Simulation summary

Q: What does r²SCAN give for orthorhombic scandium indium sulfide (ScInS3) (Fddd)?
A: The formation energy is -1.43 eV atom⁻¹.

Task: estimate the r²SCAN result for Pt6Si5 (P21/m).
Answer: formation energy -0.71 eV atom⁻¹

Task: estimate the r2SCAN+rVV10 result for a (20-1)-oriented surface of monoclinic MnIr5 intermetallic (P2/m).
Answer: specific surface energy 2.81 J/m2

Task: estimate the HSE result for orthorhombic Cd3Se2S (Cmc21).
Answer: calculated band-gap energy 1.75 eV

Q: What does HSE give for rhombohedral SrGe(BO3)2 (R-3)?
A: The calculated smallest valence-to-conduction band separation at the same k-point is 6.84 eV.

Task: estimate the r²SCAN result for tetragonal YCu2 intermetallic (I4/mmm).
Answer: formation energy -0.14 eV atom⁻¹

Task: estimate the the Boltzmann equation for a metal (on r2SCAN's electron-phonon coupling, with PBEsol's spin-orbit correction) result for tetragonal scandium hafnium nitride (ScHf4N4) (I4/m).
Answer: conduction-electron mean free path at 300 K calculated with r2SCAN plus any correction for spin-orbit interaction 5.4 nm, phonon contribution to the electrical resistivity at 300 K at the r2SCAN level, with any spin-orbit coupling (SOC) correction included 33.40 micro-ohm cm, r2SCAN resistivity of a square wire of width 8 nm at 300 K, including any spin-orbit correction 41.3 micro-ohm cm, electron transport relaxation time τ_tr at 300 K (Drude model, r2SCAN, incl. any SOC correction) 8.8 fs, maximum-to-minimum directional resistivity ratio from r2SCAN with any spin-orbit coupling correction 1.39 and electrical resistivity due to phonon scattering at 300 K in the direction of highest conductivity (r²SCAN plus any spin-orbit coupling correction) 27.16 micro-ohm cm

Task: estimate the r2SCAN+U result for tetragonal lithium copper oxide (Li3CuO3) (P42/mnm).
Answer: shear modulus G 37 GPa and modulus of elasticity in tension 98 GPa

Task: estimate the AMSET (on r2SCAN's bands) result for hexagonal lutetium aluminum carbide (LuAl3C3) (P63/mmc).
Answer: μ_n (photodiode) 188.1 cm²/Vs and μ_h (photodiode) 149.6 cm²/Vs

Task: estimate the Boltzmann equation in r2SCAN, with Y's mass set to 175 result for scheelite-type YAsO4 (temperature: 300, grain: 20, mass of: Y, mass: 175.0).
Answer: relative coherence contribution to the lattice thermal conductivity at 300 K (BTE, r2SCAN, one element's mass changed) 2.38 %, four-phonon scattering fraction for heat-carrying modes at 300 K from the Boltzmann transport equation with r2SCAN and an altered atomic mass for one element 2.7 %, mean free path Λ_50 at which the normalized cumulative κ_lat reaches 0.5 (r²SCAN BTE, one element's mass modified, T = 300 K) 49.2 nm, κ_ph,a (300 K, r2SCAN BTE, modified mass for one atomic species) 9.87 W/(m K), b-direction κ_ph at 300 K from the Peierls–Boltzmann equation at the r²SCAN level, with one element assigned a different atomic mass 9.87 W/(m K) and r²SCAN Boltzmann transport lattice thermal conductivity κ_lat along c at 300 K with an artificial mass for one element 6.84 W/(m K)

Task: estimate the r²SCAN result for CuCd2AlS4 (Cm).
Answer: band strength A of the most intense infrared absorption 460 km/mol per formula unit, total IR intensity per unit volume 12.68 km/mol per Å³, IR intensity ratio I_max/ΣI 20 % and maximum phonon frequency ω_max at the Gamma point (no NAC) 446 cm⁻¹

Q: What does r²SCAN give for MgNi3Si2 (P63/mmc)?
A: The shear modulus G is 73 GPa and the modulus of elasticity in tension is 186 GPa.

Q: What does r²SCAN give for rhombohedral ThHf2Co9 intermetallic (R-3m)?
A: The magnetization M is 0.87 μB/atom.

Q: What does r2SCAN+rVV10 give for orthorhombic YScZn intermetallic (Pnma)?
A: The density ρ is 4.84 g/cm³, the energy relative to competing phases is 3 meV/atom, the E_coh is 3.69 eV atom⁻¹ and the N(E_F) is 0.25 per eV per atom.

Q: What does Meep, on PBEsol give for monoclinic yttrium scandium telluride (Y2ScTe4) (C2/m) (gap: HSE06)?
A: The mask-induced best-focus difference between two pitches is 7.2 nm and the photomask dense-line image contrast is 94.3 %.

Q: What does the Boltzmann equation for a metal (r2SCAN, scaled by Ziman's formula, with PBEsol's spin-orbit correction) give for orthorhombic rhodium telluride (Rh3Te2) (Cmcm)?
A: The electrical resistivity due to phonon scattering at 77 K in the Ziman approximation, using r2SCAN with any correction for spin-orbit interaction is 10.92 micro-ohm cm.